WVN2 (#25) (on the lattice of NbVN2) was studied in vdW-DF-cx, where its calculated E_gap equals 0.00 eV.

InAl2GaPAs3 (#6) was studied in MS2 (remark: doubtful), where its directionally averaged hole effective mass (harmonic mean) equals 0.232 m_0.

monoclinic Na2CO3 was studied in PBE0@PBE, where its calculated E_gap equals 6.46 eV.

TiNb3CN3 (#123) (-1% biaxial strain in the (001) plane) was studied in PET-OMat-S (machine-learned potential), where its strain energy per atom equals 4.559 meV per atom and its mean biaxial stress (tension positive) equals -6.944 GPa.

Within GFN1-xTB (tight binding), SiC (#187) (-2% uniaxial strain along [1-100]) (remark: doubtful: this method may have relaxed the cell to another structure than the given one) is found to have a conduction-band effective mass of 0.83 m_0. As measured, unstrained SiC (α, P63mc) has an electron mass of 0.6 m_e (averaged effective mass).

Ca2ZrTiO6 (#225) was studied in GGA-PBEsol, where its average volume per atom equals 12.5 Å^3/atom.

Within GW (G₀W₀@PBE), rutile SnO2 is found to have a calculated minimum direct band gap of 1.931 eV. In experiments on it, the band gap is 3.7 eV (n-type).

Zr2Fe2AsI (#160) (at 10 GPa) was studied in GW (G₀W₀@PBE), where its calculated E_gap equals 0.72 eV.

Within GGA-PBEsol, NaNbSe2 (#194) (remark: doubtful) is found to have a static dielectric constant κ of 14.6.

Within PET-OMat-S (machine-learned potential), Fe2CoPd (#123) (-4.5% biaxial strain in the (001) plane, other dimensions held) (remark: without LO-TO splitting) is found to have a highest phonon wavenumber at q = 0 (without LO–TO splitting) of 256 cm⁻¹.

Within DFT-LDA, PbSn4SeTe4 (#139) (-1% biaxial strain in the (001) plane) is found to have a strain energy per atom of 2.794 meV per atom and a mean biaxial stress (tension positive) of -1.546 GPa.

Within SCAN, cubic PbZrO3 is found to have a conduction-band effective mass of 0.28 m_0.